Relaxed structures from a DFT study of Al(CH3CH(CH2)CH3)2(iPr-amd) adsorbed on Al/Cu-terminated η2-CuAl(001) (axes b < c < a)

They can include metastable forms and reference structures, such as a clean host or a free molecule. Learned potentials proposed many of the starting structures, and made any amorphous part.

A slab (Al73C16Cu66H35N2), relaxed in rev-vdW-DF2 with the first 96 atoms held:
192
Lattice="12.7364 0 0 -3.9308 11.6078 0 0 0 32.5" pbc="T T F"
Al 2.988 1.012 6
Al 9.356 1.012 6
Cu 0.957 2.48 6.026
Cu 7.325 2.48 6.026
Al 1.677 4.881 6
Al 8.045 4.881 6
Cu -0.354 6.35 6.026
Cu 6.015 6.35 6.026
Al 0.367 8.75 6
Al 6.735 8.75 6
Cu -1.664 10.219 6.026
Cu 4.704 10.219 6.026
Al 0.236 0.08 6.053
Al 6.604 0.08 6.053
Al -1.074 3.949 6.053
Al 5.294 3.949 6.053
Al -2.385 7.819 6.053
Al 3.984 7.819 6.053
Cu 3.058 3.192 7.314
Cu 9.426 3.192 7.314
Cu 1.748 7.061 7.314
Cu 8.116 7.061 7.314
Cu 0.438 10.931 7.314
Cu 6.806 10.931 7.314
Cu 5.284 1.789 7.399
Cu 11.652 1.789 7.399
Cu 3.973 5.659 7.399
Cu 10.341 5.659 7.399
Cu 2.663 9.528 7.399
Cu 9.031 9.528 7.399
Al 0.909 2.464 8.638
Al 7.277 2.464 8.638
Al -0.401 6.334 8.638
Al 5.967 6.334 8.638
Al -1.711 10.203 8.638
Al 4.657 10.203 8.638
Al 3.487 1.181 8.86
Al 9.855 1.181 8.86
Al 2.177 5.05 8.86
Al 8.545 5.05 8.86
Al 0.866 8.919 8.86
Al 7.235 8.919 8.86
Al 4.754 3.767 9.083
Al 11.123 3.767 9.083
Al 3.444 7.636 9.083
Al 9.812 7.636 9.083
Al 2.134 11.505 9.083
Al 8.502 11.505 9.083
Cu 1.69 0.572 10.321
Cu 8.059 0.572 10.321
Cu 0.38 4.442 10.321
Cu 6.748 4.442 10.321
Cu -0.93 8.311 10.321
Cu 5.438 8.311 10.321
Cu 2.605 3.039 10.406
Cu 8.974 3.039 10.406
Cu 1.295 6.908 10.406
Cu 7.663 6.908 10.406
Cu -0.015 10.777 10.406
Cu 6.353 10.777 10.406
Al 3.986 1.35 11.72
Al 10.354 1.35 11.72
Al 0.37 2.282 11.668
Al 6.738 2.282 11.668
Cu 4.707 3.75 11.694
Cu 11.075 3.75 11.694
Al 2.676 5.219 11.72
Al 9.044 5.219 11.72
Al -0.941 6.151 11.668
Al 5.427 6.151 11.668
Cu 3.397 7.62 11.694
Cu 9.765 7.62 11.694
Al 1.366 9.088 11.72
Al 7.734 9.088 11.72
Al -2.251 10.02 11.668
Al 4.117 10.02 11.668
Cu 2.086 11.489 11.694
Cu 8.455 11.489 11.694
Cu 1.75 0.593 12.982
Cu 8.119 0.593 12.982
Cu 0.44 4.462 12.982
Cu 6.808 4.462 12.982
Cu -0.87 8.331 12.982
Cu 5.498 8.331 12.982
Cu 2.666 3.059 13.067
Cu 9.034 3.059 13.067
Cu 1.355 6.928 13.067
Cu 7.723 6.928 13.067
Cu 0.045 10.798 13.067
Cu 6.413 10.798 13.067
Al 4.659 3.734 14.305
Al 11.028 3.734 14.305
Al 3.349 7.604 14.305
Al 9.717 7.604 14.305
Al 2.039 11.473 14.305
Al 8.407 11.473 14.305
Al 0.831 2.417 14.52
Al 7.21 2.435 14.536
Al 5.922 6.314 14.542
Al -1.769 10.17 14.543
Al -0.423 6.351 14.594
Al 4.596 10.19 14.556
Al 3.419 1.163 14.773
Al 9.808 1.17 14.758
Al 2.135 4.992 14.793
Al 8.489 5.024 14.759
Al 0.802 8.937 14.762
Al 7.169 8.905 14.773
Cu 4.132 5.723 16.042
Cu 10.505 5.675 16.048
Cu 5.435 1.833 16.077
Cu 11.795 1.903 16.105
Cu -0.052 4.314 16.092
Cu 2.812 9.567 16.093
Cu 9.183 9.575 16.066
Cu 1.217 0.41 16.159
Cu 7.591 0.419 16.189
Cu 6.286 4.277 16.169
Cu -1.403 8.102 16.2
Cu 4.964 8.151 16.165
Al 2.546 7.325 17.095
Al 9.051 7.36 17.125
Al 7.746 11.257 17.125
Al 4.002 3.516 17.161
Al 1.354 11.221 17.151
Cu 3.319 1.128 17.285
Cu 9.73 1.169 17.254
Al 1.31 2.607 17.289
Al 7.804 2.646 17.258
Cu 8.419 4.996 17.263
Al 6.407 6.467 17.305
Cu 0.66 8.814 17.267
Cu 7.076 8.868 17.291
Al -1.299 10.334 17.294
Al 5.09 10.363 17.326
Cu 1.999 4.979 17.353
Al 10.598 3.67 17.538
Al -0.188 6.305 17.638
H 10.712 1.869 19.233
H 4.371 7.71 19.195
N 11.121 3.862 19.414
Al 3.213 5.356 19.412
H -0.224 8.032 19.426
N -0.82 6.075 19.471
H -2.621 8.146 19.59
H 3.398 2.189 19.769
H 5.613 3.357 19.802
C 3.78 7.205 19.985
H 0.242 2.014 20.139
C 10.874 2.553 20.095
C -1.244 4.958 20.094
H 2.853 7.807 20.066
C -0.679 7.375 20.198
H 8.766 3.019 20.392
H 6.548 7.179 20.413
H 5.739 1.713 20.468
C -2.03 8.021 20.512
C 5.289 2.706 20.634
C 3.764 2.62 20.727
C -0.638 1.971 20.803
H 9.251 1.391 20.916
C 9.563 2.447 20.891
C 3.129 4.009 20.904
H 5.874 5.607 20.901
H -1.872 9.024 20.942
H 5.277 9.351 20.947
H 11.909 0.912 21.04
H 2.042 3.886 21.089
H 1.152 6.749 21.231
C 5.947 6.668 21.186
H 10.098 7.44 21.22
C 4.57 7.325 21.304
C 0.308 7.438 21.376
H 0.721 8.458 21.428
H 5.714 3.121 21.565
C -1.267 4.942 21.606
H 3.787 0.648 21.674
H -0.383 2.483 21.741
C 4.717 8.795 21.718
C 3.352 1.649 21.838
H 3.541 4.485 21.817
H 3.734 9.277 21.831
H 2.258 1.54 21.885
H 9.633 2.789 21.933
H 10.927 4.087 22
H -0.24 4.911 21.997
H -1.742 5.847 21.997
H 6.505 6.725 22.135
H 4.008 6.803 22.104
H -0.152 7.222 22.349
H 5.261 8.896 22.672
H 3.698 2.012 22.82

A slab (Al73C16Cu66H35N2), relaxed in rev-vdW-DF2 with the first 96 atoms held:
192
Lattice="12.7364 0 0 -3.9308 11.6078 0 0 0 32.5" pbc="T T F"
Al 2.988 1.012 6
Al 9.356 1.012 6
Cu 0.957 2.48 6.026
Cu 7.325 2.48 6.026
Al 1.677 4.881 6
Al 8.045 4.881 6
Cu -0.354 6.35 6.026
Cu 6.015 6.35 6.026
Al 0.367 8.75 6
Al 6.735 8.75 6
Cu -1.664 10.219 6.026
Cu 4.704 10.219 6.026
Al 0.236 0.08 6.053
Al 6.604 0.08 6.053
Al -1.074 3.949 6.053
Al 5.294 3.949 6.053
Al -2.385 7.819 6.053
Al 3.984 7.819 6.053
Cu 3.058 3.192 7.314
Cu 9.426 3.192 7.314
Cu 1.748 7.061 7.314
Cu 8.116 7.061 7.314
Cu 0.438 10.931 7.314
Cu 6.806 10.931 7.314
Cu 5.284 1.789 7.399
Cu 11.652 1.789 7.399
Cu 3.973 5.659 7.399
Cu 10.341 5.659 7.399
Cu 2.663 9.528 7.399
Cu 9.031 9.528 7.399
Al 0.909 2.464 8.638
Al 7.277 2.464 8.638
Al -0.401 6.334 8.638
Al 5.967 6.334 8.638
Al -1.711 10.203 8.638
Al 4.657 10.203 8.638
Al 3.487 1.181 8.86
Al 9.855 1.181 8.86
Al 2.177 5.05 8.86
Al 8.545 5.05 8.86
Al 0.866 8.919 8.86
Al 7.235 8.919 8.86
Al 4.754 3.767 9.083
Al 11.123 3.767 9.083
Al 3.444 7.636 9.083
Al 9.812 7.636 9.083
Al 2.134 11.505 9.083
Al 8.502 11.505 9.083
Cu 1.69 0.572 10.321
Cu 8.059 0.572 10.321
Cu 0.38 4.442 10.321
Cu 6.748 4.442 10.321
Cu -0.93 8.311 10.321
Cu 5.438 8.311 10.321
Cu 2.605 3.039 10.406
Cu 8.974 3.039 10.406
Cu 1.295 6.908 10.406
Cu 7.663 6.908 10.406
Cu -0.015 10.777 10.406
Cu 6.353 10.777 10.406
Al 3.986 1.35 11.72
Al 10.354 1.35 11.72
Al 0.37 2.282 11.668
Al 6.738 2.282 11.668
Cu 4.707 3.75 11.694
Cu 11.075 3.75 11.694
Al 2.676 5.219 11.72
Al 9.044 5.219 11.72
Al -0.941 6.151 11.668
Al 5.427 6.151 11.668
Cu 3.397 7.62 11.694
Cu 9.765 7.62 11.694
Al 1.366 9.088 11.72
Al 7.734 9.088 11.72
Al -2.251 10.02 11.668
Al 4.117 10.02 11.668
Cu 2.086 11.489 11.694
Cu 8.455 11.489 11.694
Cu 1.75 0.593 12.982
Cu 8.119 0.593 12.982
Cu 0.44 4.462 12.982
Cu 6.808 4.462 12.982
Cu -0.87 8.331 12.982
Cu 5.498 8.331 12.982
Cu 2.666 3.059 13.067
Cu 9.034 3.059 13.067
Cu 1.355 6.928 13.067
Cu 7.723 6.928 13.067
Cu 0.045 10.798 13.067
Cu 6.413 10.798 13.067
Al 4.659 3.734 14.305
Al 11.028 3.734 14.305
Al 3.349 7.604 14.305
Al 9.717 7.604 14.305
Al 2.039 11.473 14.305
Al 8.407 11.473 14.305
Al -0.456 6.309 14.543
Al 4.584 10.177 14.549
Al 0.851 2.44 14.558
Al 7.28 2.439 14.613
Al 5.955 6.356 14.614
Al -1.774 10.19 14.561
Al 8.532 5.043 14.675
Al 9.792 1.121 14.792
Al 3.429 1.173 14.754
Al 2.126 5.02 14.754
Al 0.798 8.895 14.774
Al 7.15 8.93 14.79
Cu 6.319 4.295 16.027
Cu 11.783 1.829 16.086
Cu 5.418 1.887 16.064
Cu 4.14 5.663 16.064
Cu 10.499 5.709 16.053
Cu 2.814 9.578 16.082
Cu 9.162 9.579 16.093
Cu 1.2 0.42 16.186
Cu 7.537 0.464 16.234
Cu -0.094 4.26 16.17
Cu 4.959 8.079 16.237
Cu -1.422 8.15 16.177
Al 10.264 3.473 17.091
Cu 8.358 4.985 17.129
Al 2.636 7.338 17.062
Al 8.941 7.339 17.085
Al 1.307 11.247 17.053
Al 7.67 11.228 17.146
Cu 3.332 1.184 17.252
Cu 9.6 1.157 17.323
Al 1.396 2.631 17.309
Cu 2.056 4.955 17.253
Al 0.019 6.449 17.305
Cu 7.016 8.792 17.317
Cu 0.684 8.857 17.288
Al 5.043 10.335 17.298
Al -1.31 10.363 17.335
Al 4.294 3.612 17.541
Al 7.417 2.697 17.687
Al 6.225 6.226 17.685
H 9.691 5.221 19.098
H 6.451 0.16 19.235
H 3.907 7.635 19.249
C 5.302 3.947 19.355
N 6.618 3.1 19.505
N 5.854 5.417 19.503
H 4.86 0.895 19.604
H -2.229 7.509 19.606
H 3.111 6.084 19.651
H 6.222 8.146 19.891
C 5.86 0.684 20.009
H 8.608 1.249 19.968
C 3.781 6.865 20.034
C 9.421 4.961 20.138
H -0.603 5.58 20.065
H 3.938 2.567 20.316
H 9.814 3.928 20.263
H 3.386 4.229 20.333
C 4.282 3.603 20.442
Al 7.455 4.65 20.434
C 6.596 1.939 20.476
C 5.146 6.336 20.476
H 9.008 7.678 20.55
C 10.063 7.368 20.609
C 6.048 7.531 20.791
C 8.029 1.557 20.856
H 3.28 7.355 20.885
H 1.814 11.593 20.852
C -1.032 5.533 21.083
C 10.218 5.912 21.057
H 7.024 7.229 21.192
H -2.154 8.062 21.29
H 6.097 2.293 21.389
H 8.567 2.377 21.351
H 4.999 5.776 21.412
H 4.646 3.713 21.476
H -0.887 4.505 21.451
H 5.564 8.172 21.546
H 8.009 0.706 21.553
H -0.448 6.214 21.724
H 9.842 5.83 22.093
C 7.338 4.741 22.448
H 7.703 5.78 22.576
H 8.218 4.145 22.768
H 5.223 4.635 23.037
H 6.203 2.324 23.348
C 6.223 4.52 23.497
C 6.28 3.116 24.108
H 6.205 6.586 24.21
H 7.237 2.973 24.636
C 6.302 5.567 24.615
H 5.467 2.962 24.834
H 7.274 5.504 25.131
H 5.508 5.422 25.365

A slab (Al73C16Cu66H35N2), relaxed in rev-vdW-DF2 with the first 96 atoms held:
192
Lattice="12.7364 0 0 -3.9308 11.6078 0 0 0 32.5" pbc="T T F"
Al 2.988 1.012 6
Al 9.356 1.012 6
Cu 0.957 2.48 6.026
Cu 7.325 2.48 6.026
Al 1.677 4.881 6
Al 8.045 4.881 6
Cu -0.354 6.35 6.026
Cu 6.015 6.35 6.026
Al 0.367 8.75 6
Al 6.735 8.75 6
Cu -1.664 10.219 6.026
Cu 4.704 10.219 6.026
Al 0.236 0.08 6.053
Al 6.604 0.08 6.053
Al -1.074 3.949 6.053
Al 5.294 3.949 6.053
Al -2.385 7.819 6.053
Al 3.984 7.819 6.053
Cu 3.058 3.192 7.314
Cu 9.426 3.192 7.314
Cu 1.748 7.061 7.314
Cu 8.116 7.061 7.314
Cu 0.438 10.931 7.314
Cu 6.806 10.931 7.314
Cu 5.284 1.789 7.399
Cu 11.652 1.789 7.399
Cu 3.973 5.659 7.399
Cu 10.341 5.659 7.399
Cu 2.663 9.528 7.399
Cu 9.031 9.528 7.399
Al 0.909 2.464 8.638
Al 7.277 2.464 8.638
Al -0.401 6.334 8.638
Al 5.967 6.334 8.638
Al -1.711 10.203 8.638
Al 4.657 10.203 8.638
Al 3.487 1.181 8.86
Al 9.855 1.181 8.86
Al 2.177 5.05 8.86
Al 8.545 5.05 8.86
Al 0.866 8.919 8.86
Al 7.235 8.919 8.86
Al 4.754 3.767 9.083
Al 11.123 3.767 9.083
Al 3.444 7.636 9.083
Al 9.812 7.636 9.083
Al 2.134 11.505 9.083
Al 8.502 11.505 9.083
Cu 1.69 0.572 10.321
Cu 8.059 0.572 10.321
Cu 0.38 4.442 10.321
Cu 6.748 4.442 10.321
Cu -0.93 8.311 10.321
Cu 5.438 8.311 10.321
Cu 2.605 3.039 10.406
Cu 8.974 3.039 10.406
Cu 1.295 6.908 10.406
Cu 7.663 6.908 10.406
Cu -0.015 10.777 10.406
Cu 6.353 10.777 10.406
Al 3.986 1.35 11.72
Al 10.354 1.35 11.72
Al 0.37 2.282 11.668
Al 6.738 2.282 11.668
Cu 4.707 3.75 11.694
Cu 11.075 3.75 11.694
Al 2.676 5.219 11.72
Al 9.044 5.219 11.72
Al -0.941 6.151 11.668
Al 5.427 6.151 11.668
Cu 3.397 7.62 11.694
Cu 9.765 7.62 11.694
Al 1.366 9.088 11.72
Al 7.734 9.088 11.72
Al -2.251 10.02 11.668
Al 4.117 10.02 11.668
Cu 2.086 11.489 11.694
Cu 8.455 11.489 11.694
Cu 1.75 0.593 12.982
Cu 8.119 0.593 12.982
Cu 0.44 4.462 12.982
Cu 6.808 4.462 12.982
Cu -0.87 8.331 12.982
Cu 5.498 8.331 12.982
Cu 2.666 3.059 13.067
Cu 9.034 3.059 13.067
Cu 1.355 6.928 13.067
Cu 7.723 6.928 13.067
Cu 0.045 10.798 13.067
Cu 6.413 10.798 13.067
Al 4.659 3.734 14.305
Al 11.028 3.734 14.305
Al 3.349 7.604 14.305
Al 9.717 7.604 14.305
Al 2.039 11.473 14.305
Al 8.407 11.473 14.305
Al 7.212 2.441 14.545
Al -0.48 6.306 14.522
Al 5.909 6.312 14.542
Al -1.782 10.198 14.546
Al 0.921 2.454 14.641
Al 4.596 10.184 14.552
Al 3.438 1.127 14.764
Al 9.791 1.168 14.771
Al 8.487 5.025 14.776
Al 2.103 5.056 14.78
Al 0.795 8.896 14.773
Al 7.168 8.893 14.78
Cu 11.8 1.849 16.083
Cu 5.419 1.853 16.077
Cu 4.126 5.705 16.064
Cu 10.503 5.705 16.085
Cu 2.806 9.577 16.081
Cu 9.184 9.578 16.079
Cu 7.567 0.41 16.171
Cu 1.181 0.466 16.239
Cu -0.071 4.238 16.192
Cu 6.268 4.282 16.166
Cu 4.957 8.142 16.168
Cu -1.409 8.152 16.164
Al 7.657 11.218 17.038
Al 10.35 3.498 17.148
Al 1.341 11.258 17.142
Al 3.928 3.495 17.18
Al 0.056 6.472 17.245
Al 2.682 7.365 17.17
Al 9.04 7.374 17.155
Cu 9.664 1.125 17.279
Cu 3.281 1.153 17.273
Al 7.689 2.607 17.307
Cu 2.019 4.967 17.306
Cu 8.383 4.991 17.291
Al 6.383 6.468 17.314
Cu 0.695 8.868 17.284
Cu 7.058 8.851 17.298
Al 5.04 10.331 17.339
Al -1.293 10.361 17.295
Al 1.231 2.638 17.797
H 0.746 0.414 19.018
H 5.25 3.408 19.092
H 2.393 7.495 19.363
H -1.62 5.572 19.579
H 4.064 6.916 19.553
N 0.611 2.355 19.651
H 11.016 0.859 19.759
Al 2.527 4.95 19.781
C 0.472 0.9 19.973
C 3.06 6.899 20.035
H 7.855 10.89 20.023
H 5.153 1.21 20.214
C 5.182 3.394 20.212
C 11.815 0.345 20.317
H 6.793 1.904 20.32
H 5.741 5.507 20.327
H 2.973 9.655 20.303
H 7.121 4.387 20.362
H 3.192 2.608 20.463
C 0.232 3.307 20.529
N 0.739 4.544 20.453
H 0.506 6.575 20.466
H 2.543 0.615 20.588
C 5.745 2.036 20.642
C 3.713 3.567 20.623
C -1.458 5.824 20.64
H 4.651 9.131 20.592
C 6.081 4.528 20.699
H -1.805 6.859 20.787
C 1.53 0.436 20.977
C 0.028 5.736 21.004
C 3.636 9.156 21.028
H 11.005 2.671 21.2
H 10.634 5.171 21.244
H -2.511 10.962 21.153
C 3.152 7.731 21.332
H 11.577 0.383 21.389
C -0.758 2.965 21.618
H 5.713 1.942 21.741
H 3.671 3.741 21.72
H 6.076 4.571 21.802
H 2.136 7.817 21.755
H 1.44 0.95 21.946
H 3.674 9.775 21.939
H 5.093 7.037 22.031
H -0.38 2.121 22.206
H -0.904 3.798 22.304
C 4.05 7.08 22.385
C 0.293 5.995 22.495
H 3.739 6.049 22.613
H 1.357 5.856 22.735
H 0.021 7.032 22.741
H -0.29 5.34 23.157
H 4.039 7.658 23.322

A slab (Al73C16Cu66H35N2), relaxed in rev-vdW-DF2 with the first 96 atoms held:
192
Lattice="12.7364 0 0 -3.9308 11.6078 0 0 0 32.5" pbc="T T F"
Al 2.988 1.012 6
Al 9.356 1.012 6
Cu 0.957 2.48 6.026
Cu 7.325 2.48 6.026
Al 1.677 4.881 6
Al 8.045 4.881 6
Cu -0.354 6.35 6.026
Cu 6.015 6.35 6.026
Al 0.367 8.75 6
Al 6.735 8.75 6
Cu -1.664 10.219 6.026
Cu 4.704 10.219 6.026
Al 0.236 0.08 6.053
Al 6.604 0.08 6.053
Al -1.074 3.949 6.053
Al 5.294 3.949 6.053
Al -2.385 7.819 6.053
Al 3.984 7.819 6.053
Cu 3.058 3.192 7.314
Cu 9.426 3.192 7.314
Cu 1.748 7.061 7.314
Cu 8.116 7.061 7.314
Cu 0.438 10.931 7.314
Cu 6.806 10.931 7.314
Cu 5.284 1.789 7.399
Cu 11.652 1.789 7.399
Cu 3.973 5.659 7.399
Cu 10.341 5.659 7.399
Cu 2.663 9.528 7.399
Cu 9.031 9.528 7.399
Al 0.909 2.464 8.638
Al 7.277 2.464 8.638
Al -0.401 6.334 8.638
Al 5.967 6.334 8.638
Al -1.711 10.203 8.638
Al 4.657 10.203 8.638
Al 3.487 1.181 8.86
Al 9.855 1.181 8.86
Al 2.177 5.05 8.86
Al 8.545 5.05 8.86
Al 0.866 8.919 8.86
Al 7.235 8.919 8.86
Al 4.754 3.767 9.083
Al 11.123 3.767 9.083
Al 3.444 7.636 9.083
Al 9.812 7.636 9.083
Al 2.134 11.505 9.083
Al 8.502 11.505 9.083
Cu 1.69 0.572 10.321
Cu 8.059 0.572 10.321
Cu 0.38 4.442 10.321
Cu 6.748 4.442 10.321
Cu -0.93 8.311 10.321
Cu 5.438 8.311 10.321
Cu 2.605 3.039 10.406
Cu 8.974 3.039 10.406
Cu 1.295 6.908 10.406
Cu 7.663 6.908 10.406
Cu -0.015 10.777 10.406
Cu 6.353 10.777 10.406
Al 3.986 1.35 11.72
Al 10.354 1.35 11.72
Al 0.37 2.282 11.668
Al 6.738 2.282 11.668
Cu 4.707 3.75 11.694
Cu 11.075 3.75 11.694
Al 2.676 5.219 11.72
Al 9.044 5.219 11.72
Al -0.941 6.151 11.668
Al 5.427 6.151 11.668
Cu 3.397 7.62 11.694
Cu 9.765 7.62 11.694
Al 1.366 9.088 11.72
Al 7.734 9.088 11.72
Al -2.251 10.02 11.668
Al 4.117 10.02 11.668
Cu 2.086 11.489 11.694
Cu 8.455 11.489 11.694
Cu 1.75 0.593 12.982
Cu 8.119 0.593 12.982
Cu 0.44 4.462 12.982
Cu 6.808 4.462 12.982
Cu -0.87 8.331 12.982
Cu 5.498 8.331 12.982
Cu 2.666 3.059 13.067
Cu 9.034 3.059 13.067
Cu 1.355 6.928 13.067
Cu 7.723 6.928 13.067
Cu 0.045 10.798 13.067
Cu 6.413 10.798 13.067
Al 4.659 3.734 14.305
Al 11.028 3.734 14.305
Al 3.349 7.604 14.305
Al 9.717 7.604 14.305
Al 2.039 11.473 14.305
Al 8.407 11.473 14.305
Al 0.831 2.417 14.519
Al 7.21 2.435 14.536
Al 5.922 6.314 14.542
Al -1.769 10.169 14.543
Al -0.424 6.351 14.595
Al 4.596 10.19 14.556
Al 3.42 1.162 14.773
Al 9.808 1.17 14.758
Al 2.135 4.992 14.792
Al 8.489 5.024 14.76
Al 0.802 8.936 14.762
Al 7.169 8.904 14.774
Cu 4.132 5.722 16.041
Cu 5.435 1.832 16.078
Cu 11.795 1.902 16.104
Cu -0.052 4.313 16.091
Cu 10.506 5.674 16.05
Cu 2.812 9.566 16.094
Cu 9.183 9.574 16.066
Cu 1.217 0.409 16.158
Cu 7.59 0.418 16.189
Cu 6.286 4.277 16.171
Cu -1.403 8.1 16.202
Cu 4.964 8.15 16.166
Al 2.549 7.323 17.096
Al 9.051 7.36 17.126
Al 7.746 11.256 17.125
Al 4.002 3.516 17.163
Al 1.354 11.22 17.151
Cu 3.319 1.127 17.285
Cu 9.73 1.168 17.254
Al 1.31 2.606 17.288
Al 7.804 2.646 17.258
Cu 8.419 4.995 17.264
Al 6.407 6.467 17.305
Cu 0.661 8.812 17.268
Cu 7.076 8.867 17.292
Al -1.298 10.332 17.294
Al 5.09 10.362 17.327
Cu 1.999 4.977 17.351
Al 10.599 3.668 17.539
Al -0.186 6.303 17.64
H 10.719 1.865 19.231
H 4.36 7.684 19.207
N 11.122 3.859 19.415
Al 3.177 5.343 19.427
H -0.208 8.025 19.435
N -0.815 6.071 19.475
H -2.604 8.155 19.587
H 3.336 2.177 19.788
H 5.557 3.334 19.81
C 3.754 7.191 19.994
H 0.247 2.016 20.142
C 10.878 2.548 20.094
C -1.243 4.954 20.096
H 2.834 7.804 20.059
C -0.67 7.369 20.204
H 8.767 3.006 20.39
H 6.516 7.157 20.446
H 5.676 1.691 20.478
C -2.019 8.022 20.513
C 5.233 2.686 20.645
C 3.708 2.608 20.743
C -0.634 1.969 20.803
H 9.258 1.38 20.913
C 9.566 2.437 20.888
C 3.08 4 20.92
H 5.833 5.588 20.933
H -1.858 9.022 20.948
H 11.915 0.91 21.04
H 5.245 9.336 20.968
H 1.992 3.884 21.104
C 5.907 6.65 21.216
H 10.101 7.441 21.214
H 1.15 6.729 21.25
C 4.531 7.311 21.321
C 0.31 7.426 21.388
H 0.732 8.442 21.441
H 5.663 3.1 21.574
C -1.272 4.938 21.608
H 3.723 0.638 21.693
H -0.383 2.482 21.742
C 4.678 8.781 21.735
H 3.493 4.473 21.834
H 3.695 9.266 21.84
H 2.201 1.539 21.912
C 3.296 1.641 21.858
H 9.634 2.778 21.931
H 10.918 4.084 21.999
H -0.247 4.904 22.003
H -1.747 5.843 21.997
H 3.96 6.792 22.116
H 6.457 6.707 22.169
H -0.157 7.215 22.358
H 5.214 8.881 22.693
H 3.649 2.004 22.838
